1. Li$_3$Mn$_2$TaS$_6$ (C2/m, monoclinic): r2SCAN d$_{NN}$(Ta–S) 2.46 Å, d$_{NN}$(Mn–S) 2.56 Å, d$_{NN}$(Li–S) 2.58 Å
2. C$_{10}$H$_{12}$F$_8$ (P2$_1$/c, monoclinic): r²SCAN+rVV10 d$_{NN}$(C–H) 1.09 Å, d$_{NN}$(C–F) 1.35 Å, shortest C–C distance 1.52 Å